Computed values

r²SCAN gives Mo in hcp Ru at the symmetric tilt grain boundary with boundary plane (10-11) and rotation axis [1-210] (most stable site, one solute atom per 0.66 nm²) a shortest Mo-Ru distance from the solute of 2.62 Å, a Bader charge of the Mo solute of 0.85 e and a Voronoi volume of the Mo solute of 14.3 Å³.